Calculated properties

Compound; Space group; System; Theory; Volume [A^3/atom]
LuScB2O6; #148; [0001] axis strained uniaxially by +1%; r²SCAN; 10.7
Mg2PtAg; P4/mmm; -; SCAN+rVV10; 15.9